DFT results

Formula; Symmetry; Case; Theory; Calculated band gap [eV]
Sc3Zr3VBi2 intermetallic; P-62m, no. 189; -; hybrid DFT (HSE06); 0.00
manganese iron germanide (MnFeGe); Pmmn, no. 59; -; hybrid DFT (HSE06); 0.00
Co3CuNi4 intermetallic; Cm, no. 8; +3% biaxial strain in (001), no Poisson relaxation; hybrid DFT (HSE06); 0.00
tantalum titanium carbide (TaTi2C); Cmmm, no. 65; -; hybrid DFT (HSE06); 0.00